Computed values

formula & space group & theory & result \\
\hline
BaLaAgCuO$_{4}$ & P4mm, No. 99 & r²SCAN & formation enthalpy -2.08 eV/atom \\
ErWB$_{2}$ & Pnma, No. 62 & GGA-PBE & shear modulus 127.4 GPa; tensile modulus 314 GPa \\